1. TiRb2F6 (space group P-3m1): r2SCAN meta-GGA ρ 3.84 g/cc, decomposition energy (negative if stable) -71 meV/atom, cohesive energy Ec 4.81 eV/atom [expt.: density 3.6 g/cm³]
2. TiRa2O4 (space group C2/m): r2SCAN meta-GGA formation enthalpy -3.2 eV/atom
3. NaAl4As3Te2 (space group I-4m2): HSEsol volume per atom 27 Å3/atom
4. FeBa2TlO5 (space group P4/mmm): r2SCAN+U volume per atom 15 Å3/atom